Compound	System	Functional	Remark	Ga-As distance at the transition state (a bond that the reaction breaks, shortest of 3) [Å]	Ga-As distance at the transition state (a bond that the reaction breaks, longest of 3) [Å]
bare GaAs(110) slab	etch step (*As)2(*AsH)GaF → the surface without it + GaF(g) (GaF leaving; once the site has reacted with 1 HF), 1.35 nm² cell	r2SCAN+rVV10	a structure isn't fully relaxed; it's only for a move to another site; the saddle may be that of another motion	2.94	5.20